Computed values

When the (100) face of delta′-dititanium nitride (6.2 Å film) is calculated with DFT-PBEsol, the average nearest-neighbour interatomic distance is 2.008 angstrom, the film thickness t from the outermost nuclear positions is 4.388 angstrom and the smallest interatomic separation is 1.947 angstrom.
When the (001) face of tricobalt tetraselenide in #12 (5.3 Å film) is calculated with DFT-PBEsol, the average nearest-neighbour interatomic distance is 2.183 angstrom, the film thickness t from the outermost nuclear positions is 4.434 angstrom and the smallest interatomic separation is 2.142 angstrom.
We ran DFT (LDA) on an isolated sheet of tungsten sulfoselenide and found that its average nearest-neighbour interatomic distance is 2.429 angstrom, its height difference Δz between the highest and lowest atoms is 3.438 angstrom, its lattice parameter along the a axis is 5.522 angstrom, its Se–neighbour distance averaged over the 3 closest atoms is 2.517 angstrom and its S–neighbour distance averaged over the 3 closest atoms is 2.387 angstrom.
We ran DFT-PBE on the (001) surface of NiAl2 in Immm (4.0 Å film) and found that its average nearest-neighbour interatomic distance is 2.610 angstrom, its film thickness t from the outermost nuclear positions is 2.635 angstrom and its smallest interatomic separation is 2.610 angstrom.
We ran DFT (r2SCAN) on the (0001) surface of A-type Y2O3 in P-3m1 (5.8 Å film) and found that its average nearest-neighbour interatomic distance is 2.277 angstrom, its film thickness t from the outermost nuclear positions is 4.198 angstrom and its smallest interatomic separation is 2.205 angstrom.
We ran DFT-PBE on the (11-20) surface of CoAg in P-6m2 (5.4 Å film) (remark: doubtful) and found that its average nearest-neighbour interatomic distance is 2.463 angstrom and its smallest interatomic separation is 2.250 angstrom.
We ran DFT-PBE on the (100) face of MoWVSi₆ in #42 (9.1 Å film) and found that its average nearest-neighbour interatomic distance is 2.539 angstrom, its film thickness t from the outermost nuclear positions is 6.868 angstrom and its smallest interatomic separation is 2.498 angstrom.
When an isolated sheet of gallium selenide in #187 (2 layers) is calculated with PBE+D3(BJ), the average nearest-neighbour interatomic distance is 2.462 angstrom, the height difference Δz between the highest and lowest atoms is 12.76 angstrom and the mean layer spacing is 7.947 angstrom.
When the (112̄0) face of WC-type tantalum nitride (8.8 Å film) is calculated with DFT-PBEsol, the average nearest-neighbour interatomic distance is 2.145 angstrom, the film thickness t from the outermost nuclear positions is 7.141 angstrom and the smallest interatomic separation is 2.052 angstrom.
When the (112̄0) face of ZnK₄P₂ in #166 (13.9 Å film) is calculated with DFT-PBEsol, the average nearest-neighbour interatomic distance is 2.760 angstrom, the film thickness t from the outermost nuclear positions is 11.21 angstrom and the smallest interatomic separation is 2.193 angstrom.
We ran DFT-PBEsol on a (101̄0)-oriented film of zirconium nitride (about 8 Å thick, with Ta for the outermost Zr) and found that its average nearest-neighbour interatomic distance is 2.186 angstrom, its height difference Δz between the highest and lowest atoms is 6.608 angstrom and its shortest interatomic distance between a substituted site and the remainder of the film is 2.118 angstrom.
When the (110) face of Ni₂CoFe₂ in #139 (3.5 Å film) is calculated with DFT-PBEsol, the average nearest-neighbour interatomic distance is 2.382 angstrom, the film thickness t from the outermost nuclear positions is 1.809 angstrom and the smallest interatomic separation is 2.332 angstrom.
We ran DFT-PBE on the (110) face of SnCuAs₂ in #122 (4.1 Å film) and found that its average nearest-neighbour interatomic distance is 2.410 angstrom, its film thickness t from the outermost nuclear positions is 2.731 angstrom and its smallest interatomic separation is 2.329 angstrom.
When the (100) surface of Mg4PdZn in C2/m (5.1 Å film) is calculated with DFT-PBE, the average nearest-neighbour interatomic distance is 2.793 angstrom, the film thickness t from the outermost nuclear positions is 3.111 angstrom and the smallest interatomic separation is 2.778 angstrom.
When an isolated sheet of SbNbSe₄ in #10 (2 layers) is calculated with PBE+D3(BJ), the average nearest-neighbour interatomic distance is 2.599 angstrom, the height difference Δz between the highest and lowest atoms is 9.092 angstrom and the mean layer spacing is 5.871 angstrom.
When a sheet of InSbSeTe2 in R3m (1 layer) is calculated with rev-vdW-DF2, the average nearest-neighbour interatomic distance is 2.945 angstrom, the height difference Δz between the highest and lowest atoms is 6.854 angstrom and the lattice parameter along the a axis is 4.200 angstrom.
We ran DFT-PBEsol on the (001) face of B1 tin carbide (4.7 Å film) and found that its average nearest-neighbour interatomic distance is 2.311 angstrom, its film thickness t from the outermost nuclear positions is 2.337 angstrom and its smallest interatomic separation is 2.311 angstrom.
We ran DFT-PBEsol on the (100) face of Pb₄Pt in #125 (13.4 Å film) and found that its average nearest-neighbour interatomic distance is 2.794 angstrom, its film thickness t from the outermost nuclear positions is 12.28 angstrom and its smallest interatomic separation is 2.714 angstrom.
When the (100) surface of MoIrCuAl6 in I4mm (6.0 Å film) is calculated with DFT (LDA), the average nearest-neighbour interatomic distance is 2.472 angstrom, the film thickness t from the outermost nuclear positions is 4.151 angstrom and the smallest interatomic separation is 2.416 angstrom.
We ran DFT-PBE on the (110) face of PtLaGe in #109 (4.6 Å film) and found that its average nearest-neighbour interatomic distance is 2.592 angstrom, its film thickness t from the outermost nuclear positions is 2.962 angstrom and its smallest interatomic separation is 2.413 angstrom.
When a sheet of WS3 in P4/ncc (2 layers) is calculated with r2SCAN+D3(BJ), the average nearest-neighbour interatomic distance is 2.192 angstrom, the height difference Δz between the highest and lowest atoms is 11.25 angstrom and the mean layer spacing is 5.757 angstrom.
When the (100) face of Ta₂Nb₄C₃ in #12 (8.1 Å film) is calculated with DFT-PBE, the average nearest-neighbour interatomic distance is 2.149 angstrom, the film thickness t from the outermost nuclear positions is 6.743 angstrom and the smallest interatomic separation is 2.096 angstrom.
We ran DFT-PBE on the (001) face of VTa₂Si₆ in #21 (19.6 Å film) and found that its average nearest-neighbour interatomic distance is 2.543 angstrom, its film thickness t from the outermost nuclear positions is 17.49 angstrom and its smallest interatomic separation is 2.507 angstrom.
We ran DFT-PBEsol on the (100) face of CrTiO₄ in #65 (9.6 Å film) and found that its average nearest-neighbour interatomic distance is 1.847 angstrom, its film thickness t from the outermost nuclear positions is 8.801 angstrom and its smallest interatomic separation is 1.793 angstrom.
We ran DFT-PBEsol on the (001) face of Pt₂Mo in #71 (12.4 Å film) and found that its average nearest-neighbour interatomic distance is 2.697 angstrom, its film thickness t from the outermost nuclear positions is 10.84 angstrom and its smallest interatomic separation is 2.673 angstrom.
When the (100) face of ordered Ge₀.₅Si₀.₅O₂ in #31 (8.4 Å film) is calculated with DFT-PBEsol, the average nearest-neighbour interatomic distance is 1.762 angstrom, the film thickness t from the outermost nuclear positions is 7.569 angstrom and the smallest interatomic separation is 1.668 angstrom.
When an isolated sheet of vanadium(III) chloride in #148 (1 layer) is calculated with PBE+D3(BJ), the average nearest-neighbour interatomic distance is 2.374 angstrom, the height difference Δz between the highest and lowest atoms is 2.743 angstrom and the lattice parameter along the a axis is 5.936 angstrom.
When the (001) face of B20 nickel monosilicide in #198 (6.8 Å film) is calculated with DFT-PBE, the average nearest-neighbour interatomic distance is 2.325 angstrom, the film thickness t from the outermost nuclear positions is 5.356 angstrom and the smallest interatomic separation is 2.293 angstrom.
When the (112̄0) face of CuNiRu₂ in #166 (5.2 Å film) is calculated with DFT-PBEsol, the average nearest-neighbour interatomic distance is 2.460 angstrom, the film thickness t from the outermost nuclear positions is 3.706 angstrom and the smallest interatomic separation is 2.431 angstrom.
We ran DFT-PBEsol on the (112̄0) face of GaBP₂ in #156 (7.0 Å film) and found that its average nearest-neighbour interatomic distance is 2.028 angstrom, its film thickness t from the outermost nuclear positions is 6.033 angstrom and its smallest interatomic separation is 1.900 angstrom.
When the (100) face of SnHfSr₂O₆ in #87 (11.4 Å film) is calculated with DFT-PBEsol, the average nearest-neighbour interatomic distance is 2.114 angstrom, the film thickness t from the outermost nuclear positions is 10.68 angstrom and the smallest interatomic separation is 1.922 angstrom.
We ran DFT (LDA) on the (112̄0) face of Ga₂AsBi in #160 (10.5 Å film) and found that its average nearest-neighbour interatomic distance is 2.494 angstrom, its film thickness t from the outermost nuclear positions is 9.330 angstrom and its smallest interatomic separation is 2.409 angstrom.